## Ir-on-Ir(211) thermal ALD with an Ir(EtCp)(1,5-cyclooctadiene) half-cycle followed by the H<sub>2</sub> half-cycle, doses: 10 Pa for 2 s then 100 Pa for 10 s, with 5 s purges, cod: 1,5-cyclooctadiene
a mean-field microkinetic model on RPBE//rev-vdW-DF2 (worse than guessing on published processes) results
remark: this model missed its lab check; every site acts as a step edge in the model; the precursor already loosens a ligand as it lands; the model has no sink for the precursor's carbon, so any that stays limits growth; no growth of Ir, with solid C favoured; that may be false, as this functional puts deposition too far uphill; not yet steady
net Ir GPC at 200 °C: 0.00 atoms/nm²